- triberyllium dinitride, (10-10) film, ≈7 Å thick, Be → Mg substitution at the outermost Be sites: GGA-PBEsol conduction band minimum below the vacuum level 2.28 eV
- ScSb3Se4Te2 [No. 6], sheet, thickness 1 layer: MVS (remark: doubtful) conduction band minimum below the vacuum level 3.55 eV